Calculated properties

Q: What does r2SCAN on r2SCAN+rVV10 geometries give for an m-Hf₀.₅Zr₀.₅O₂ (001) slab in vacuum (P21/c, 6 cation layers) (planes alternating Hf and Zr, 2×1 in-plane supercell, unpassivated, 1 Ba substituting Hf plus 1 O vacancy per 53 Å² surface cell, dopants in the top cation layer at the lower-vacuum-level face of the undoped film) (remark: not checked against measurements; includes a lasting rearrangement of the host)?
A: The solution energy per Ba, taking up rock-salt BaO and giving off monoclinic HfO₂ is -1.702 eV per Ba and the doping-induced change in the vacuum-level step (face with the higher undoped vacuum level minus face with the lower) is 1.79 eV.